{"formula": "ZrAlN", "sg": "P31m", "case": "in the TiAlN lattice", "xc": "GGA-PBE", "electronic density of states near the Fermi level (within about 0.2 eV) [states/eV per atom]": 0.371}
{"formula": "YLuTa2O8", "sg": "P2", "case": "+3% uniaxial strain along [100]", "xc": "GGA-PBE", "remark": "doubtful", "maximum distance from O to its first-shell neighbors [Å]": 2.301, "mean transverse normal strain [%]": -1.299}